First-principles data

| Crystal | Space group | Case | Functional | Surface energy [J/m²] |
|---|---|---|---|---|
| Ag2Cu3 | P4/nmm | (100) surface, 11.5 Å film | EAM (force field) | 1.19 |